Simulation summary

Ti4W [R-3m] by PBEsol → mean density of states in a window of roughly ±0.2 eV centred on E_F 1.371 states/eV per atom
Y5SbP4 [Immm] by LDA → mean density of states in a window of roughly ±0.2 eV centred on E_F 0.133 states/eV per atom
Rh2PtNiAl4 [R-3m] by HSE06 → mean density of states in a window of roughly ±0.2 eV centred on E_F 0.447 states/eV per atom
MgTiAuZn [F-43m], on the lattice of MgZrAuZn by MS-PBEl → mean density of states in a window of roughly ±0.2 eV centred on E_F 0.512 states/eV per atom, average v_F 4.168 10⁵ m/s